r2SCAN+rVV10 gives Sr5GeBi2 (Pnma) a m*_DOS (electrons) of 0.16 m_0, an effective density of states at the conduction band edge at room temperature of 1.6e+18 cm⁻³, a CB1–CB2 separation of 0.11 eV, an effective mass of a hole (m*h) of 0.79 m_0, a valence band DOS mass of 1.6 m_0 and an effective density of states for holes at room temperature of 4.9e+19 cm⁻³. r2SCAN+rVV10 shifted to the HSE06 gap gives CsTmCoS3 (Cmcm) (remark: 4f levels left out) a theoretical optical absorption onset relative to Eg of 0.05 eV, a photon energy at which the direct absorption coefficient reaches 10 μm⁻¹ of 2.79 eV, a direct contribution to the absorption coefficient at 589 nm of 0.00 per μm and a limiting efficiency of a 0.5-micrometre-thick solar cell based on the direct absorption spectrum of 11.2 %. r2SCAN+rVV10 gives C7H7NO5U (P-1) a mean net atomic charge of N from Bader analysis of -1.35 e, a mean net atomic charge of H from Bader analysis of 0.16 e, a mean net atomic charge of U from Bader analysis of 3.09 e, a mean net atomic charge of C from Bader analysis of 0.40 e and a mean net atomic charge of O from Bader analysis of -1.12 e. r2SCAN shifted to the HSE06 gap predicts that MgNbRuGa (F-43m) has a direct contribution to the absorption coefficient at 589 nm of 83 per μm and a limiting efficiency of a 0.5-micrometre-thick solar cell based on the direct absorption spectrum of 15.5 %. r2SCAN+rVV10 predicts that CaSbS2F (P4/nmm) has a n(Sb 5s) per atom summed over filled states of 1.8, a Sb 5s-band center vs. VBM (occupied states) of -9.09 eV, a n(Sb 5p) per atom summed over filled states of 2.0, a Sb 5p-band center vs. VBM (occupied states) of -4.34 eV, a n(S 3p) per atom summed over filled states of 4.8 and a S 3p-band center vs. VBM (occupied states) of -3.19 eV. r2SCAN+rVV10 predicts that SrAcAsSe (R3m) has a hole eff. mass (ab plane) of 0.81 m_0 and a m*h,∥c of 1.0 m_0. r2SCAN+rVV10 gives (NH4)2H2P2O6 (Pccn) an electron effective mass m* of 0.97 m_0. HSE06 predicts that C9H17B9FeO2 (P-1) has a theoretical minimum vertical gap between the valence and conduction bands of 3.92 eV and a theoretical Eg (with SOC) of 3.89 eV.